CoInSi in P21/m, +2% biaxial strain in the (010) plane / PBEsol / mean atomic volume 15.5 A^3/atom
Ga3InNAs3 in Pm, +2% biaxial strain parallel to (010) / PBEsol / lowest zone-center optical phonon frequency (negative if imaginary) 54.95 cm^-1
Sc3W2Se in Immm / PET-OMAD-S (machine-learned potential) / formation energy 0.13 eV/atom
Pb5Ge3Si2 in R3m / SevenNet-0 (machine-learned potential) (remark: without LO-TO splitting) / top zone-centre optical mode 344 cm^-1
Fr2AsCl5 in I4mm, +0.75% biaxial strain parallel to (001) / r²SCAN / calculated electronic band gap 3.55 eV
half-Heusler SnCoTa / TASK / directional harmonic mean hole mass ⟨1/mh*⟩⁻¹ 1.134 m₀
PbPt2Ti2Si in R3m, in the Ti2Pt2GeSi lattice / HSE06 / calculated minimum direct band gap 1.695 eV
LiNbO3-type magnesium titanate, -1% biaxial strain parallel to (10-10) / r²SCAN / energy relative to the unstrained structure 2.069 meV per atom / mean in-plane stress σ∥ (positive = tensile) -3.287 GPa
AlLuLa2O6 in R-3 / r²SCAN (remark: doubtful: two programs disagree under PBEsol) / me* 3.43 m₀
BiSrCsBr6 in P312 / PBEsol / shear modulus (VRH average) 3.12 GPa / isotropic Young's modulus in the Voigt–Reuss–Hill (VRH) scheme 8.40 GPa / elastic stiffness constant C11 18.44 GPa / elastic stiffness constant C12 12.09 GPa / elastic stiffness constant C13 7.14 GPa
GaBNP in Pmc21 / PBEsol / mean atomic volume 11.7 A^3/atom
AuTeH in P-1 / HISS / calculated electronic band gap 0.00 eV
Au2RbCs3HCl in Pm / PET-OMat-S (machine-learned potential) / shear modulus (VRH average) 4.97 GPa / isotropic Young's modulus in the Voigt–Reuss–Hill (VRH) scheme 12.64 GPa / highest Γ-point phonon frequency of the simulation cell 434.6 cm^-1 / E_mix (ref. Cs4Au2HCl and Rb4Au2HCl, both P2/m) 3.729 meV per atom / Poisson's ratio (Hill) 0.271 / longitudinal acoustic velocity (polycrystalline average) 1.914 km/s
Ru3WC4 in R3m / r²SCAN / density 9.415 g/cm3 / mean nearest-neighbour (NN) spacing 1.970 Å / lattice parameter a 6.697 Å / c 7.289 Å / average distance from the C site to its 13 nearest neighbors 2.807 Å
Cd2La2CuAgP4 in Cm / r²SCAN / lowest zone-center optical phonon frequency (negative if imaginary) 63.76 cm^-1
Pb7Si in P-43m / PBEsol / calculated electronic band gap 0.00 eV